DFT results

Q: What does r2SCAN+rVV10 give for an individual Rh atom on the (100) surface of Au (remark: the adatom is metastable, as it's lower once it enters or rearranges the surface; functionals disagree on its spin)?
A: The shortest distance to an Au atom at the most stable adsorption site is 2.61 Å, the vertical adatom height in the most favourable adsorption site, referenced to the clean surface's outermost atom is 1.40 Å, the net Bader charge at the lowest-energy adsorption site is 0.16 e and the absolute value of the Hirshfeld-projected spin moment on the adatom, most stable site is 1.03 μB.